[r²SCAN] CsAg7S4 [P4/n]: formation energy from the elements = -0.33 eV per atom
[r²SCAN+rVV10] KAgCl2 [Cmcm]: minimum Ag–Cl interatomic distance = 2.53 Å, minimum K–Cl interatomic distance = 3.11 Å
[r²SCAN] BaPd2Au10 [Fmmm]: density of electronic states at εF = 0.29 per eV per atom
[r²SCAN] EuRu4B4 [I41/acd]: Eu-5d N(EF) per eV per Eu atom = 0.40, Eu-4f N(EF) per eV per Eu atom = 1.87, Ru-4d N(EF) per eV per Ru atom = 1.13, B-2p N(EF) per eV per B atom = 0.19
[r²SCAN] La2MgCoZn [P4/mmm]: small-sphere absorption in water over the 400–700 nm range = 22 μm²/μm³, small-sphere absorption in water over the 700–1350 nm range = 5.3 μm²/μm³
[r²SCAN] HfTiAuN [Cmcm]: minimum Ti–N interatomic distance = 2.09 Å, minimum Hf–N interatomic distance = 2.19 Å, shortest Au–Au distance = 2.74 Å
[r²SCAN] BaMgRu2Ge2 [P4mm]: minimum Ru–Ge interatomic distance = 2.41 Å, minimum Mg–Ru interatomic distance = 2.78 Å, minimum Ba–Ge interatomic distance = 3.34 Å
[HSE] LiInGa2F8 [P-3]: calculated direct band gap = 5.33 eV, calculated Eg (with SOC) = 4.76 eV
[r²SCAN] Nb3Rh3Ir2 [Pmmm]: real part of the relative permittivity at 633 nm = 2.6, Im(ε) at 633 nm = 38
[r²SCAN+U+rVV10] KNaMnBr4 [P21/m]: E(VB) − E(VB−1) in the spin channel of the valence-band maximum = 0.02 eV
[r²SCAN+rVV10] YScBiSe [R3m]: electric field gradient Vzz at Y = -1.62 ×10²¹ V/m², EFG asymmetry parameter η at the Y site = 0.00, electric field gradient Vzz at Sc = -0.72 ×10²¹ V/m², EFG asymmetry parameter η at the Sc site = 0.00, magnitude of e²qQ/h at the Sc site = 3.81 MHz, highest pure quadrupole resonance frequency of scandium = 0.815 MHz
[r²SCAN] Cs3WH7 [Fmm2]: E(VB) − E(VB−1) in the spin channel of the valence-band maximum = 0.00 eV
[r²SCAN] NbRh6Ga5 [Immm]: Nb 4d PDOS per atom integrated over occupied states = 3.9, mean energy of the filled niobium 4d states measured from the Fermi level = -3.95 eV, Rh 4d PDOS per atom integrated over occupied states = 8.4, mean energy of the filled rhodium 4d states measured from the Fermi level = -3.23 eV, Ga 4s PDOS per atom integrated over occupied states = 1.0, mean energy of the filled gallium 4s states measured from the Fermi level = -8.09 eV
[HSE] LiSnCl3 [R3c]: calculated energy gap = 4.59 eV
[r²SCAN] Sr2In [P-62m]: shear modulus of elasticity = 12.7 GPa, elastic modulus = 32.2 GPa, Poisson's coefficient ν = 0.26, volumetric mass density = 3.94 g cm⁻³, bulk modulus = 22.6 GPa, universal elastic anisotropy index = 0.73
[r²SCAN] RbRuTeO6 [P312]: formation energy from the elements = -1.28 eV per atom